compound	system	method	remark	lg of the uptake rate on surface-oxidised Cu relative to that on TiO2, at 150 °C	lg of the uptake rate on surface-oxidised Cu relative to that on TiO2, at 250 °C	lg of the uptake rate on surface-oxidised Cu relative to that on TiO2, at 350 °C
Cu2O(100) representing native copper oxide (bridging OH density 5.6 nm⁻²) versus a-TiO2 (OH density 4.1 nm⁻²)	initial uptake of TiCl4 with no inhibitor, under 10 Pa of precursor	transition-state theory on HSE06-D3(BJ)//r2SCAN+rVV10 (no better than guessing on published processes)	r2SCAN+rVV10 missed its lab check on sticking probabilities; first steps on ideal surfaces, not a film's selectivity; one patch of a glass that a learned potential made; this approach missed its lab check on selectivity; uptake on TiO2 may be too high	0.0	0.0	0.0